Calculated properties

PBE run on rhombohedral ordered RuCo2In0.5Al0.5 (R-3m) finished: net magnetic moment μ = 1.1 μB per atom